HfWO₄ (Pc, no. 7)
functional: PET-OMat-S (machine-learned potential)
GH: 100.0 GPa
polycrystalline Young's modulus (Hill): 260.7 GPa
Voigt-Reuss-Hill Poisson ratio ν_VRH: 0.303
polycrystalline P-wave velocity: 5.913 km/s
transverse elastic wave velocity in the polycrystal: 3.143 km/s
elastic Debye temperature θD: 461.2 K

GaIn₂N₂As (P3m1, no. 156)
functional: PBE
electronic density of states near the Fermi level (within about 0.2 eV): 0.100 states/eV per atom

marcasite-type RuSb₂ (Pnnm, no. 58)
functional: PET-MAD-S 1.6+D3(BJ) (machine-learned potential)
remark: without LO-TO splitting
highest-frequency Γ mode without LO–TO splitting: 243 cm⁻¹

HfSSe, atomically thin sheet
functional: PBE
E_vac − E_VBM: 5.8 eV

Ge3C (P-4m2)
functional: PBEsol
elastic modulus C44: 77.16 GPa
Voigt-Reuss-Hill Poisson ratio ν_VRH: 0.255
Vickers hardness (empirical model): 9.389 GPa
polycrystalline P-wave velocity: 5.784 km/s
transverse elastic wave velocity in the polycrystal: 3.316 km/s
elastic Debye temperature θD: 427.6 K

Ga₃As₂Sb (P3m1, no. 156), cell parameters taken from In₃As₂Sb
functional: PBEsol
elastic modulus C44: 24.51 GPa

VFeN2 (P-4m2)
functional: MACE-MPA-0 (machine-learned potential)
lowest Γ-point phonon frequency excluding acoustic modes (imaginary reported as negative): -44.77 cm⁻¹

AgMgHBr2 (Pmmm)
functional: LDA
calculated lowest direct bandgap: 2.309 eV

Mg₃SSe₂ (P3m1, no. 156), ε_[112̄0] = -1%, uniaxial
functional: PBE
calculated energy band gap: 2.6 eV

CsTl2VF6 (R-3)
functional: PBE+U
net spin moment: 0.0 μ_B/atom

ordered Sc₀.₆In₀.₂Al₀.₂N (R3m, no. 160)
functional: PBEsol
mean atomic volume: 11 Å3/atom

ReMnAl₂Pb₂ (P4̄m2, no. 115)
functional: PBEsol
mean atomic volume: 19 Å3/atom

Zn₂PF (R3̄m, no. 166)
functional: PBEsol
calculated energy band gap: 0.0 eV

ordered Si₁.₅Ge₁.₅N₄ (Pm, no. 6), (010) biaxial strain, ε = +0.75%
functional: HSE06@PBE
calculated energy band gap: 4.5 eV

Ga₄AlBSb₆ (Cm, no. 8)
functional: PBEsol
mean atomic volume: 27 Å3/atom

ordered HgTe₀.₇₅Se₀.₂₅ (P4̄3m, no. 215)
functional: Stillinger-Weber (force field)
remark: without LO-TO splitting
highest-frequency Γ mode without LO–TO splitting: 198 cm⁻¹